According to DFT-PBE, TlRbS [#11] has a net magnetic moment μ of 0.0 μB per atom.
At the DFT-PBE level, LaKO₂ [#194] shows a net magnetic moment μ of 0.0 μB per atom.
At the r²SCAN+U level, SrCaFe2O5 [C2] shows a net magnetic moment μ of 0.0 μB per atom.
At the DFT-r2SCAN level, CrScCdO₄ [#115] shows a net magnetic moment μ of 0.0 μB per atom.
At the DFT-r2SCAN level, Mn₃NaO₆ [#1] (remark: the magnetic order is undecided) shows a net magnetic moment μ of 0.0 μB per atom.
According to r²SCAN+rVV10, KPbNbTcO6 [P4mm] has a net magnetic moment μ of 0.0 μB per atom.
According to r²SCAN+rVV10, mercuric oxide [#194] has a net magnetic moment μ of 0.0 μB per atom.
At the DFT-r2SCAN level, SnAu₂K₂S₄ [#70] shows a net magnetic moment μ of 0.0 μB per atom.
According to DFT-r2SCAN, GaBePa [#194] has a net magnetic moment μ of 0.0 μB per atom.
According to DFT-r2SCAN, SnCuTh [#194] (remark: the magnetic order is undecided) has a net magnetic moment μ of 0.1 μB per atom.
According to DFT-r2SCAN, K2PtCr9S16 [P-1] has a net magnetic moment μ of 0.0 μB per atom.
At the DFT-r2SCAN level, GaCuNb [#63] shows a net magnetic moment μ of 0.0 μB per atom.